Computed values

## acetic acid adsorbed on bare Ru(0001), coverage 0.99 per nm², intact
vdW-DF2 results
remark: the same calculation in r2SCAN+rVV10 missed its lab check
adsorption energy E_ads (negative = exothermic): -0.67 eV

## a-SiO2 with 1.4 free OH/nm², one impact of a neutral 5 eV H atom, incident along the normal, aimed at a point 0.1 Å from the highest Si atom, on a line that passes 1.28 Å from O at the top and 1.96 Å from H 0.1 Å above the top, slab at 0 K, depths below the host's highest atom, negative above it
r²SCAN molecular dynamics results
remark: one trajectory, not a mean; a learned potential made the glass
ΔPE at 13 fs: 0.53 eV
ΔPE at 15.2 fs: 0.32 eV
ΔPE at 17.3 fs: 0.36 eV
ΔPE at 57.9 fs: 0.32 eV

## nickel substituted on the Cu sublattice at the symmetric (101)[010] tilt grain boundary in θ-CuAl2, 1.08 at/nm² of solute
RPBE results
remark: not checked against measurements; a lower structure of the clean boundary exists
segregation energy relative to the equivalent site in bulk CuAl2 (negative if bound), most stable site: -0.10 eV

## low-density a-InGaZnO4 model with ρ = 5.53 g·cm⁻³, In atom (bonded to 4 O; 3.80 Å from the defect) at interstitial H (charge +1; as a hydroxyl; nearest metals Ga at 2.4 Å, Ga at 2.5 Å, In at 2.7 Å, Ga at 2.8 Å and In at 3.5 Å)
LAK on r²SCAN geometries results
remark: such values missed their lab check, which had only other elements; a learned potential made the glass
QCC C_Q for In-115: 137 MHz